Simulation summary

InGaZnO4 in the amorphous phase, Zn atom (neighbours O at 1.94, 2.02, 2.08 and 2.24 Å; H at 1.78 Å; nearest metal Zn at 2.93 Å; 1.78 Å from the defect) at interstitial H (charge -1; as H on metal; nearest metals Zn at 1.8 Å, Ga at 1.8 Å, In at 2.1 Å, In at 2.7 Å and Zn at 3.1 Å) by LAK on r2SCAN geometries (remark: such values missed their lab check; a learned potential made the glass; usually not the lowest form at this charge; the sign means little, as η is near 1) → nuclear quadrupole coupling constant C_Q of ⁶⁷Zn 27.2 MHz, quadrupolar asymmetry parameter ηQ 0.89